Simulation summary

Q: What does r²SCAN give for an In atom (bonded to 6 O; 3.14 Å from the defect) at interstitial H (charge +1; as a hydroxyl; nearest metals Ga at 2.3 Å, Zn at 2.6 Å, Zn at 2.7 Å, Ga at 2.9 Å and In at 3.1 Å) in a-InGaZnO$_{4}$ (low density, 5.53 g/cc) (remark: such values missed their lab check, which had only other elements; a learned potential made the glass)?
A: The ¹¹⁵In C_Q is 244 MHz and the quadrupolar asymmetry parameter η$_{Q}$ is 0.85.